Computed values

* Fe4Mn [C2/m]: MEAM (force field) compression modulus 162 GPa
* GaLiLa [P63/mmc]: DFT (LDA) DOS near EF (about ±0.2 eV) 0.827 states/eV per atom